formula & symmetry & system & measured & method & remark & surface energy σ [J/m2] \\
\hline
AgZnVO$_4$ & I$\bar{4}$ & (100) slab, 10.1 Å thick & - & DFT (PBEsol) & - & 0.5 \\
Ba$_2$Ca$_3$Ag$_2$ & C2/m & (001) slab, 8.8 Å thick & - & r2SCAN+SOC & - & 0.5 \\
Cd$_2$ZnSeTe$_2$ & Cm & (010) slab, 8.8 Å thick & - & MACE-MPA-0 (machine-learned potential) & - & 0.2 \\
NiAu$_3$ & P4/mmm & (110) slab, 6.1 Å thick & - & HSE03 & doubtful: it includes the strain energy of another functional's geometry & 1.2 \\
CaBiO$_2$I & Cmcm & (110) slab, 10.5 Å thick & - & DFT (PBEsol) & - & 0.7 \\
WSi & P4/nmm & (110) slab, 11.2 Å thick & - & hybrid DFT (HSE06) & doubtful: it includes the strain energy of another functional's geometry & 2.6 \\
Y$_2$SiSe & I4$_1$/amd & (110) slab, 8.1 Å thick & - & HISS & doubtful: it includes the strain energy of another functional's geometry & 1.4 \\
CoAg & P3m1 & (11$\bar{2}$0) slab, 6.7 Å thick & - & EAM (force field) & - & 1.3 \\
Ca$_4$In$_2$O & I4$_1$/amd & (001) slab, 13.7 Å thick & - & r2SCAN+D3(BJ) & - & 0.9 \\
copper & R$\bar{3}$m & (0001) slab, 12.4 Å thick & Cu (Fm-3m): mean surface energy = 1.65 J/m² (solid-vapor) & rev-vdW-DF2 & - & 1.6 \\
tantalum nitride & I4$_1$md & (110) slab, 9.2 Å thick & - & MS0 & doubtful: it includes the strain energy of another functional's geometry & 3.1 \\
ordered Hf$_{0.25}$Zr$_{0.75}$N & P4/mmm & (110) slab, 6.8 Å thick & - & DFT (r2SCAN) & - & 1.6 \\